First-principles data

With GGA-PBE, we obtain for a Sb atom occupying a Si lattice site in MnP-type PdSi (substitution level 1/16) an energy of substitution of 1.0 eV.